DFT results

Within HSE06, Mo on B's site in zinc-blende BP [F-43m] (charge -1) (remark: from a small supercell, whose images affect the defect strongly) is found to have a distance between Mo and its 4 nearest P neighbours of 2.20 angstrom and a Mo–P stretching force constant for the 4 nearest P neighbors of 19.0 eV/Å².